Computed values

| formula | space group | theory | remark | electronic permittivity | experiment |
|---|---|---|---|---|---|
| perovskite KCoF3 | Pm-3m | PBEsol+U | on the crystal relaxed again in that, with a U of 3.32 eV on Co | 2.56 | electronic permittivity 2.25 (cubic perovskite) |